First-principles data

Calculations on AlHBr adsorbed on Mo(110) with rev-vdW-DF2 (remark: a bond is so stretched that an adsorbate may be little more than its pieces; some starts fell apart, so it may be short-lived) yield a shortest bond from adsorbate Al to surface Mo of 2.61 Å, a shortest bond from adsorbate Br to surface Mo of 2.67 Å and a Al-H bond length within the adsorbate of 1.59 Å.